DFT results

We ran RPBE + Boltzmann transport with electron-phonon scattering on 1H-CaAlSi (space group #187) (remark: the same calculation in r2SCAN missed its lab check; the phonons aren't converged) and found that its phonon-limited resistivity at 295 K (along a) is 49.6 μΩ cm, its phonon-limited resistivity at 295 K (along c) is 165 μΩ cm, its phonon-limited resistivity at 295 K (from the conductivity's mean over directions) is 64.7 μΩ cm and its electron mean free path at 295 K, as ρλ over the phonon-limited resistivity is 2.71 nm.
When LiAg2Ge (space group Fm-3m) is calculated with PBEsol + Boltzmann transport (remark: the same calculation in r2SCAN missed its lab check), the phonon-limited resistivity at 295 K is 11.4 μΩ cm, the phonon-limited resistivity at 373 K is 14.5 μΩ cm and the phonon-limited resistivity at 673 K is 26.5 μΩ cm.